Compound & Case & Method & Remark & Mean ICOHP of the intact back bonds to Sr, Ti before the modification (surface O bonded to 1 H of the added atoms) [eV] & Mean ICOHP of the intact back bonds to Sr, Ti after the modification (surface O bonded to 1 H of the added atoms) [eV] \\
\hline
tetragonal SrTiO3(001) with TiO2 termination, initially bare, after uptake of 2.5 HBr/nm² & simulation cell with a 1.21 nm² cross-section parallel to the surface & r2SCAN+rVV10 & a rebuilt layer, which a real surface needn't reach; from a provisional projection & -2.66 & -1.55 \\